First-principles data

Q: What does r2SCAN+rVV10 give for adsorbed HfF4 on amorphous Al2O3 at an OH coverage of 7.2 groups per nm² (not dissociated, surface concentration 0.90E14 cm-2) (remark: one small patch, and a learned potential made the glass; the surface is metastable, as it has a lower form; a bond of the surface opens)?
A: The net Bader charge of the adsorbate is -0.22 e and the vacuum-level change caused by the adsorbate is 1.14 eV.

Task: estimate the HSE06 hybrid DFT result for an O vacancy near the interface of amorphous HfO2 on amorphous InGaZnO4 (5.2 Å into the amorphous InGaZnO4 from interface 2, at a site bonded to 1 Ga + 2 In, Fermi level at the VBM of amorphous InGaZnO4, against O2 molecules) (remark: one site in one model; includes a wider rearrangement of the stack; not converged with the cell's size; a lower structure may be missing; not checked against measurements).
Answer: defect formation energy in charge state +2 -2.10 eV